An O atom (in C3H9O5Si; bonded to C and Si; accepting an H bond from O; one of 2 alike) of the adsorbed product of the step O-SiMe(OMe)2* + O3 → O-Si(OMe)2(OOOMe)* (earlier: SiMe(OMe)3 binds at O-H and loses OMe as MeOH) on α-cristobalite SiO2(101) with 4.9 Q³ silanols/nm² (coverage 0.61 × 10¹⁴ cm⁻²) was studied in PBEsol ΔSCF on r2SCAN+rVV10 geometries (remark: its lab check passed, but had no case like this; the product may have lower forms), where its EB(O 1s) (adsorbate-free surface E_vac = 0, calibrated to one experimental line) equals 538.61 eV and its O 1s relative binding energy (substrate line set to zero) equals 0.67 eV.
Within PBEsol ΔSCF on r2SCAN+rVV10 geometries, a surface O atom (bonded to 2 H and Al; donating an H bond to Cl, donating an H bond to O; level with the adsorbate-free surface's top heavy atom) beside intact adsorbed BCl3 on AlN(10-10), with one OH on each top Al and one H on each top N (coverage 1.08 per nm²) (remark: its lab check passed, but had no case like this; the surface is metastable, as it has a lower form; a bond of the surface opens) is found to have an EB(O 1s) (adsorbate-free surface E_vac = 0, calibrated to one experimental line) of 538.54 eV.
Within RPBE ΔSCF on r2SCAN+rVV10 geometries, an O atom (in C11H19O2; bonded to C, and to 2 Mo of the surface; one of 2 alike) of reacted 2,2,6,6-tetramethyl-3,5-heptanedione (enol) (split into C11H19O2 (on Mo) and H (on O)) on Mo(110), with half a layer of O in threefold hollows (2×1) (coverage 0.55 per nm²) (remark: its lab check passed, but had no case like this; other products may be lower) is found to have an O 1s binding energy (referenced to the Fermi level, calibrated to one measured line) of 532.09 eV.
Within PBEsol ΔSCF on r2SCAN+rVV10 geometries, an O atom (in C5H7O2; bonded to C, and to Ga of the surface; accepting an H bond from O) of reacted acetylacetone (enol) (split into C5H7O2 (on Ga) and H (on O)) on hydroxyl-covered β-Ga2O3(010) slab with 5.8 terminal and 5.8 bridging OH per nm² of surface (coverage 0.73 × 10¹⁴ cm⁻²) (remark: its lab check passed, but had no case like this; other products may be lower) is found to have an EB(O 1s) (adsorbate-free surface E_vac = 0, calibrated to one experimental line) of 536.62 eV and an O 1s relative binding energy (substrate line set to zero) of 0.85 eV.
Within PBEsol ΔSCF on r2SCAN+rVV10 geometries, an O atom (bonded to C, and to Ti of the surface) of intact adsorbed CoCp(CO)2 on bare TiO2 anatase (101) surface (coverage 0.86 × 10¹⁴ cm⁻²) (remark: its lab check passed, but had no case like this) is found to have an EB(O 1s) (adsorbate-free surface E_vac = 0, calibrated to one experimental line) of 538.89 eV and an O 1s relative binding energy (substrate line set to zero) of 3.22 eV.
An O atom (in C9H17N2O3Zr; bonded to 2 O) of the adsorbed product of the step O-Zr(C5H5)(NMe2)2* + O3 → O-Zr(C5H5)(NMe2)(NMeCH2-OOOH)* (earlier: ZrCp(NMe2)3 binds at O-H and loses NMe2 as HNMe2) on hydroxylated (-111) surface of monoclinic ZrO2 with 4.5 bridging OH groups per nm² (coverage 0.75 × 10¹⁴ cm⁻²) was studied in r2SCAN ΔSCF on r2SCAN+rVV10 geometries (remark: its lab check passed, but had no case like this; the product may have lower forms; less sure, as electrons probably drifted into a level that the hole pulls down), where its EB(O 1s) (adsorbate-free surface E_vac = 0, calibrated to one experimental line) equals 539.30 eV, its O 1s relative binding energy (substrate line set to zero) equals 4.64 eV and its final-state component of the O 1s CLS (referenced to the substrate line) equals 0.43 eV.
Within r2SCAN ΔSCF on r2SCAN+rVV10 geometries, an O atom (in H3OSi; bonded to H and Si, and to Hf of the surface) of the adsorbed product of the step O-SiH2(NHtBu)* + H2O → O-SiH2(OH)* + tBuNH2 (earlier: SiH2(NHtBu)2 binds at O-H and loses NHtBu as tBuNH2) on (-111)-oriented monoclinic HfO2 after surface hydroxylation (2.3 × 10¹⁴ terminal and 2.3 × 10¹⁴ bridging OH groups/cm²) (coverage 0.76 × 10¹⁴ cm⁻²) (remark: its lab check passed, but had no case like this; the product may have lower forms) is found to have an EB(O 1s) (adsorbate-free surface E_vac = 0, calibrated to one experimental line) of 537.93 eV, an O 1s relative binding energy (substrate line set to zero) of 2.73 eV, an O 1s core-level shift excluding final-state screening, relative to the same line of the substrate of 1.21 eV and a final-state component of the O 1s CLS (referenced to the substrate line) of 1.52 eV.
Within r2SCAN ΔSCF, an O atom (bonded to 3 Hf at 2.11 to 2.25 Å and 1 Ta at 2.23 Å; 3.8 Å from the defect's centre; 2.2 Å into the monoclinic HfO2(001) from the electrode's outer plane) at an O vacancy (2.1 Å into the monoclinic HfO2(001) from the electrode's outer plane) in a stack of TaC(001)/m-HfO2(001)/TaC(001) MIM structure (remark: atoms' shifts narrowly missed their lab check; one small model of the interface; the stack has a lower, rebuilt form; atoms move off their sites; the oxide's binding energies are probably too high) is found to have an O 1s BE (vs. EF, calibrated to one measured line) of 531.22 eV.
An O atom (bonded to H and C; donating an H bond to O) of intact adsorbed acetic acid on fluorinated ZnO(10-10) surface of wurtzite, 11.9 F per nm² (coverage 0.75 × 10¹⁴ cm⁻²) was studied in HSE06 ΔSCF on r2SCAN+rVV10 geometries (remark: its lab check passed, but had no case like this; the surface is metastable, as it has a lower form), where its EB(O 1s) (adsorbate-free surface E_vac = 0, calibrated to one experimental line) equals 539.49 eV and its O 1s relative binding energy (substrate line set to zero) equals 2.24 eV.
Within PBEsol ΔSCF on r2SCAN+rVV10 geometries, a surface O atom (bonded to H and 2 Al, and to Hf of the adsorbate; donating an H bond to O; 1.2 Å below the adsorbate-free surface's top heavy atom) beside intact adsorbed Hf(NEtMe)4 on OH-terminated amorphous Al2O3 (7.2 OH nm⁻²) (coverage 0.45 × 10¹⁴ cm⁻²) (remark: its lab check passed, but had no case like this; one small patch, and a learned potential made the glass; the surface is metastable, as it has a lower form; at best metastable, as a reacted form is lower) is found to have an EB(O 1s) (adsorbate-free surface E_vac = 0, calibrated to one experimental line) of 537.11 eV and an O 1s relative binding energy (substrate line set to zero) of 1.07 eV.
Within PBEsol ΔSCF on r2SCAN+rVV10 geometries, a surface O atom (bonded to Ta, and to Ta of the adsorbate; 0.4 Å below the adsorbate-free surface's top heavy atom) beside the adsorbed product of the step O-Ta(NtBu)(NEt2)2* + H2O → O-Ta(NtBu)(NEt2)(OH)* + HNEt2 (earlier: Ta(NtBu)(NEt2)3 binds at O-H and loses NEt2 as HNEt2) on OH-terminated amorphous Ta2O5 (4.7 OH nm⁻²) (coverage 0.79 × 10¹⁴ cm⁻²) (remark: its lab check passed, but had no case like this; one small patch, and a learned potential made the glass; the surface is metastable, as it has a lower form; the product may have lower forms) is found to have an EB(O 1s) (adsorbate-free surface E_vac = 0, calibrated to one experimental line) of 536.04 eV and an O 1s relative binding energy (substrate line set to zero) of 0.70 eV.
Within r2SCAN ΔSCF on r2SCAN+rVV10 geometries, an O atom (in C5MoO5; bonded to C; O-C 1.16 Å; one of 3 alike) of reacted Mo(CO)6 (split into C5MoO5 (on Pt) and CO (on Pt)) on adsorbate-free Pt(111) (coverage 0.94 × 10¹⁴ cm⁻²) (remark: its lab check passed, but had no case like this; other products may be lower) is found to have an O 1s binding energy (referenced to the Fermi level, calibrated to one measured line) of 530.99 eV.
Within PBEsol ΔSCF on r2SCAN+rVV10 geometries, an O atom (in C4H10AlO; bonded to C and Al, and to Ge of the surface) of the adsorbed product of the step AlMe2(OiPr) → AlMe(OiPr)* + Me* on unpassivated germanium (100) in the p(2×2) tilted-dimer structure (coverage 0.78 × 10¹⁴ cm⁻²) (remark: its lab check passed, but had no case like this; the product may have lower forms) is found to have an EB(O 1s) (adsorbate-free surface E_vac = 0, calibrated to one experimental line) of 537.17 eV.
Within r2SCAN ΔSCF on r2SCAN+rVV10 geometries, an O atom (bonded to H and O, and to Si of the surface) of intact adsorbed H2O2 on pristine (0001) facet of β-phase Si3N4 (coverage 0.67 × 10¹⁴ cm⁻²) (remark: its lab check passed, but had no case like this; the surface is metastable, as it has a lower form; at best metastable, as a reacted form is lower; less sure, as electrons probably drifted into a level that the hole pulls down) is found to have an EB(O 1s) (adsorbate-free surface E_vac = 0, calibrated to one experimental line) of 541.05 eV.
An O atom (in C6H19N3OTa; bonded to H and Ta, and to 2 La of the surface; donating an H bond to O) of the adsorbed product of the step O-Ta(NMe2)4* + H2O → O-Ta(NMe2)3(OH)* + HNMe2 (earlier: Ta(NMe2)5 binds at O-H and loses NMe2 as HNMe2) on hydroxylated h-La2O3(0001) with 10.0 OH nm⁻² (coverage 0.83 × 10¹⁴ cm⁻²) was studied in HSE06 ΔSCF on r2SCAN+rVV10 geometries (remark: its lab check passed, but had no case like this; one of several forms of this termination; the surface is metastable, as it has a lower form; the product may have lower forms; a little less sure, as it converged slowly), where its EB(O 1s) (adsorbate-free surface E_vac = 0, calibrated to one experimental line) equals 534.67 eV.
Within PBEsol ΔSCF on r2SCAN geometries, an O atom (bonded to 1 Al at 1.71 Å and 2 Zr at 1.99 to 2.74 Å; bonded to the added Al; 2.1 Å into the monoclinic ZrO2(010) from the electrode's outer plane) at Al on Ti's site (1.0 Å outside the electrode's outer plane) in a stack of TiN(001)/m-ZrO2(010)/TiN(001) stack with 5.5 extra O atoms per nm² (remark: atoms' shifts narrowly missed their lab check; one small model of the interface; atoms move off their sites; the oxide's binding energies are probably too high) is found to have an O 1s BE (vs. EF, calibrated to one measured line) of 530.34 eV.